Q: What does DFT (PBEsol) give for Mo3CrN4 [P-6m2] (+0.8% biaxial strain in the (0001) plane)?
A: The strain along the (0001) plane normal is -0.420 %.

Task: estimate the DFT (PBEsol) result for ordered Sb0.5P0.5AsGa [Cm, #8] (remark: without LO-TO splitting).
Answer: highest optical phonon frequency at Γ 346 1/cm